DFT results

tetragonal platinum zinc silicide (PtZnSi) (P4/nmm) by TASK -> density of states within about 0.2 eV of the Fermi level 0.312 states/eV per atom
TiWN2 (P-6m2) by vdW-DF3-opt1 -> density of states within about 0.2 eV of the Fermi level 0.434 states/eV per atom, mean Fermi velocity 5.344 10⁵ m/s
orthorhombic intermetallic PdPt5Ag2 (Immm), -1.6% uniaxial strain along [001] by GGA-PBEsol -> density of states within about 0.2 eV of the Fermi level 0.970 states/eV per atom, energy relative to the unstrained cell 1.828 meV/atom, uniaxial stress, positive in tension -2.287 GPa
tetragonal ordered Ta1.5Nb0.5Re (P4/mmm) by r²SCAN -> density of states within about 0.2 eV of the Fermi level 0.403 states/eV per atom
monoclinic ordered PdTeSe0.5S0.5 (Pm) by r2SCAN+SOC -> density of states within about 0.2 eV of the Fermi level 0.413 states/eV per atom
tetragonal intermetallic LuMo5 (P4/mmm), -1% uniaxial strain along [100] by HSE12+SOC -> density of states within about 0.2 eV of the Fermi level 0.571 states/eV per atom, energy relative to the unstrained cell 1.597 meV/atom, uniaxial stress, positive in tension -3.213 GPa
cubic magnesium zirconium nitride (MgZr3N) (Pm-3m) by GGA-PBEsol -> density of states within about 0.2 eV of the Fermi level 0.473 states/eV per atom, shear modulus (Hill average) 74.86 GPa, Young's modulus (Hill average) 189.7 GPa, elastic constant C11 241.3 GPa, elastic constant C12 83.08 GPa, elastic constant C44 72.16 GPa
trigonal ordered ZrSSe0.5Te0.5 (P3m1) by DFT-LDA -> density of states within about 0.2 eV of the Fermi level 0.280 states/eV per atom
rhombohedral intermetallic La2Ir3Ga (R-3m) by SCAN+rVV10 -> density of states within about 0.2 eV of the Fermi level 0.478 states/eV per atom
rhombohedral scandium zirconium phosphide (ScZrP2) (R-3m) by WC -> density of states within about 0.2 eV of the Fermi level 0.391 states/eV per atom, mean Fermi velocity 6.167 10⁵ m/s
Mo2GaC MAX phase (P63/mmc) by r²SCAN -> density of states within about 0.2 eV of the Fermi level 0.537 states/eV per atom
tetragonal Ge1 La1 P1 Ru2 (I4mm), on the lattice of SrRu2GeP by GGA-PBEsol -> density of states within about 0.2 eV of the Fermi level 0.470 states/eV per atom, Drude plasma energy (mean over directions) 3.888 eV, Drude plasma energy (in the basal plane) 3.059 eV, Drude plasma energy (along c) 5.160 eV, resistivity times mean free path, ρλ (mean over directions) 15.87 10⁻¹⁶ Ω m², resistivity times mean free path, ρλ (in the basal plane) 22.73 10⁻¹⁶ Ω m²
tetragonal intermetallic HfPd2Cu (I4/mmm) by optB88-vdW -> density of states within about 0.2 eV of the Fermi level 0.386 states/eV per atom, mean Fermi velocity 5.369 10⁵ m/s
cubic intermetallic TiTa2Ru (F-43m), at 9 GPa by N12 -> density of states within about 0.2 eV of the Fermi level 1.005 states/eV per atom, mean Fermi velocity 4.524 10⁵ m/s
L12-ordered CoPt3, +2.4% shear strain between [110] and [001] by r²SCAN -> density of states within about 0.2 eV of the Fermi level 0.794 states/eV per atom, mean Fermi velocity 4.159 10⁵ m/s, spin polarisation near the Fermi level -13.48 %, largest spin moment on one atom 2.282 μB, energy relative to the unstrained cell 3.199 meV/atom, shear stress 2.963 GPa [experiment: unstrained CoPt3 (L1_2 ordered, Pm-3m): ordered moment = 1.64 μB (for Co, bulk, chemically ordered, polarized neutron scattering)]
SrHg3Ga (I4mm), +1.5% uniaxial strain along [100], other dimensions held by r²SCAN -> density of states within about 0.2 eV of the Fermi level 0.420 states/eV per atom, energy relative to the unstrained cell 1.048 meV/atom, uniaxial stress, positive in tension 0.901 GPa